## γ-FeSi₂, biaxial ε_∥ = +0.5%, (111) plane
DFT-LDA results
remark: without LO-TO splitting
top zone-centre optical mode: 329 cm^-1